First-principles data

K5AgO2Cl2 (Cmmm); r2SCAN+rVV10 shifted to the HSE06 gap; static index of refraction (electronic only) 1.67; clamped-ion dielectric permittivity ε(∞) 2.80; RI at 589 nm 1.71; double refraction at long wavelengths 0.067; birefringence at 589 nm 0.077; Abbe no. 27
C10H14B2Cl4N2O4Pt (P-1); r2SCAN+rVV10 shifted to the HSE06 gap; static index of refraction (electronic only) 1.78; clamped-ion dielectric permittivity ε(∞) 3.18; RI at 589 nm 1.82; double refraction at long wavelengths 0.211; birefringence at 589 nm 0.228; Abbe no. 27
Th(AsO4)Br (C2/m); r2SCAN shifted to the HSE06 gap; static index of refraction (electronic only) 1.88; clamped-ion dielectric permittivity ε(∞) 3.55; RI at 589 nm 1.92; double refraction at long wavelengths 0.142; birefringence at 589 nm 0.157; Abbe no. 37
K3Sr(CO3)(PO4) (P21/m); r2SCAN shifted to the HSE06 gap; static index of refraction (electronic only) 1.54; clamped-ion dielectric permittivity ε(∞) 2.38; RI at 589 nm 1.56; double refraction at long wavelengths 0.059; birefringence at 589 nm 0.062; Abbe no. 71
AuAlTe2 (Ibam); r2SCAN+rVV10 shifted to the HSE06 gap; static index of refraction (electronic only) 2.92; clamped-ion dielectric permittivity ε(∞) 8.53; RI at 589 nm 3.28; double refraction at long wavelengths 0.249; birefringence at 589 nm 0.351; direct optical absorption onset E_onset at 1 μm⁻¹ 2.19 eV
Li2In2TeS3 (C2); r2SCAN+rVV10 shifted to the HSE06 gap; static index of refraction (electronic only) 2.31; clamped-ion dielectric permittivity ε(∞) 5.33; RI at 589 nm 2.46; double refraction at long wavelengths 0.039; birefringence at 589 nm 0.047; Abbe no. 10
MnSn2O2Br2 (C2/m); r2SCAN+U+rVV10 shifted to the HSE06 gap; static index of refraction (electronic only) 2.27; clamped-ion dielectric permittivity ε(∞) 5.16; RI at 589 nm 2.40; double refraction at long wavelengths 0.224; birefringence at 589 nm 0.311; Abbe no. 12
GeSbF5 (P1); r2SCAN+rVV10 shifted to the HSE06 gap; static index of refraction (electronic only) 1.69; clamped-ion dielectric permittivity ε(∞) 2.87; RI at 589 nm 1.72; double refraction at long wavelengths 0.075; birefringence at 589 nm 0.085; Abbe no. 33
Ag2TeO3 (C2/m); r2SCAN+rVV10 shifted to the HSE06 gap; static index of refraction (electronic only) 2.06; clamped-ion dielectric permittivity ε(∞) 4.24; RI at 589 nm 2.15; double refraction at long wavelengths 0.045; birefringence at 589 nm 0.042; Abbe no. 15
LaAgSnSe3 (Cmcm); r2SCAN+rVV10 shifted to the HSE06 gap; static index of refraction (electronic only) 3.20; clamped-ion dielectric permittivity ε(∞) 10.3; RI at 589 nm 3.91; double refraction at long wavelengths 0.387; birefringence at 589 nm 0.665; direct optical absorption onset E_onset at 1 μm⁻¹ 2.20 eV
BaCdPF (P4/nmm); r2SCAN shifted to the HSE06 gap; static index of refraction (electronic only) 2.61; clamped-ion dielectric permittivity ε(∞) 6.79; RI at 589 nm 2.91; double refraction at long wavelengths 0.168; birefringence at 589 nm 0.299; direct optical absorption onset E_onset at 1 μm⁻¹ 2.41 eV
SrLaSe2F (P4/nmm); r2SCAN+rVV10 shifted to the HSE06 gap; static index of refraction (electronic only) 2.33; clamped-ion dielectric permittivity ε(∞) 5.43; RI at 589 nm 2.46; double refraction at long wavelengths 0.074; birefringence at 589 nm 0.123; direct optical absorption onset E_onset at 1 μm⁻¹ 0.80 eV
CdZnTeSe (R3m); r2SCAN+rVV10 shifted to the HSE06 gap; static index of refraction (electronic only) 2.61; clamped-ion dielectric permittivity ε(∞) 6.79; RI at 589 nm 2.86; double refraction at long wavelengths 0.006; birefringence at 589 nm 0.079; direct optical absorption onset E_onset at 1 μm⁻¹ 1.74 eV
YAg2ScO4 (P-3m1); r2SCAN shifted to the HSE06 gap; static index of refraction (electronic only) 2.13; clamped-ion dielectric permittivity ε(∞) 4.55; RI at 589 nm 2.21; double refraction at long wavelengths 0.084; birefringence at 589 nm 0.108; Abbe no. 20
Tl2NpO2F4 (C2/m); r2SCAN shifted to the HSE06 gap; static index of refraction (electronic only) 1.81; clamped-ion dielectric permittivity ε(∞) 3.27; RI at 589 nm 1.84; double refraction at long wavelengths 0.156; birefringence at 589 nm 0.158; Abbe no. 42
Mo4O11 (P1); r2SCAN+U shifted to the HSE06 gap; static index of refraction (electronic only) 2.94; clamped-ion dielectric permittivity ε(∞) 8.66; RI at 589 nm 1.74; double refraction at long wavelengths 0.488; birefringence at 589 nm 0.415; direct optical absorption onset E_onset at 1 μm⁻¹ 0.78 eV